Na2Bi2S3Te in Cm, (010) surface, 4.2 Å film by DFT-LDA -> electron affinity 3.2 eV
iron vanadate in Cmcm, No. 63, Mo substituting for vanadium (Mo$_{\mathrm{V}}$), 1 in 6 by vdW-DF-cx (remark: not the ground state) -> net spin moment of the cell 29 μB, largest spin moment on one atom 3.901 μB
Sn2GeSeTe2 in P3m1, (11-20) surface, 6.4 Å film by DFT-LDA -> theoretical smallest direct gap 0.929 eV
ordered AlAs$_{0.2}$Sb$_{0.5}$P$_{0.3}$ in Pm, No. 6 by GGA-PBE (remark: doubtful: it includes the strain energy of another functional's geometry) -> formation energy -0.3 eV/atom